| Compound | Space group | System | Method | Remark | Result |
|---|---|---|---|---|---|
| Ta3W5 | Im-3m | neutral interstitial N, 32-atom simulation cell | DFT-PBEsol | - | density of states within about 0.4 eV of the Fermi level 0.465 states/eV per atom |
| Cu6SnO8 | Fm-3m | neutral native Sn interstitial, 30-atom simulation cell | BEEF-vdW | - | density of states within about 0.4 eV of the Fermi level 0.485 states/eV per atom |
| Sr3Ag11 | C2/m | Hf substituting for Sr (16-fold site), 1 in 6 | DFT-PBEsol | - | density of states within about 0.4 eV of the Fermi level 0.423 states/eV per atom |
| HfCo4Ag | F-43m | substitutional Cu on the Ag site, 1/4 substitution | vdW-DF-cx | - | density of states within about 0.4 eV of the Fermi level 1.250 states/eV per atom; spin polarisation near the Fermi level -59.30 %; net spin moment of the cell 18.23 μB; largest spin moment on one atom 1.298 μB |
| CaLa3Pt2 | Pmc2_1 | neutral missing La atom (site 1 of 3), 24-atom simulation cell | DFT-PBEsol | - | density of states within about 0.4 eV of the Fermi level 0.929 states/eV per atom |
| ordered Ge1.5Si1.5C2 | C2 | substitutional Ga on the Si site (site 3 of 3), 1/15 substitution | DFT-PBEsol | - | density of states within about 0.4 eV of the Fermi level 0.144 states/eV per atom |
| 6R-tantalum diselenide | - | - | DFT-PBEsol | - | density of states within about 0.4 eV of the Fermi level 0.549 states/eV per atom |
| Y2ScGa9 | P4/mmm | neutral missing Ga atom (site 3 of 4), 48-atom simulation cell | DFT-HSE06 | - | density of states within about 0.4 eV of the Fermi level 0.320 states/eV per atom |
| MnRh2Ga | Fm-3m | Ni substituting for Mn, 12.5% Ni | r2SCAN+rVV10 | - | density of states within about 0.4 eV of the Fermi level 0.529 states/eV per atom; spin polarisation near the Fermi level 55.74 %; net spin moment of the cell 32.88 μB; largest spin moment on one atom 3.837 μB |
| Zr3V2Ge3 | P6_3/mcm | neutral missing vanadium atom, 32-atom simulation cell | DFT-HSE06 | - | density of states within about 0.4 eV of the Fermi level 0.425 states/eV per atom |
| PdAu3In3Sn3 | P3m1 | neutral missing Sn atom (4-fold site), 30-atom simulation cell | DFT-r2SCAN | doubtful | density of states within about 0.4 eV of the Fermi level 0.361 states/eV per atom |
| ordered V2In0.5Al0.5C | P-6m2 | - | DFT (LDA) | - | density of states within about 0.4 eV of the Fermi level 0.626 states/eV per atom |
| Hf2GeN | P6_3/mmc | substitutional C on the N site, 1/8 substitution | DFT-r2SCAN | - | density of states within about 0.4 eV of the Fermi level 0.347 states/eV per atom |
| Ba3Zr2TaO9 | P-3m1 | neutral missing O atom (next to 2 Zr), 30-atom simulation cell | DFT (LDA) | - | density of states within about 0.4 eV of the Fermi level 0.257 states/eV per atom |
| B2 CoGa | - | substitutional Au on the Co site, 1/16 substitution | DFT-PBEsol | - | density of states within about 0.4 eV of the Fermi level 0.583 states/eV per atom; spin polarisation near the Fermi level 15.49 %; net spin moment of the cell 4.319 μB; largest spin moment on one atom 0.339 μB |
| Hf2TaS5Te | P3m1 | substitutional Ti on the Hf site (6-fold site), 1/8 substitution | DFT-r2SCAN | doubtful | density of states within about 0.4 eV of the Fermi level 0.362 states/eV per atom |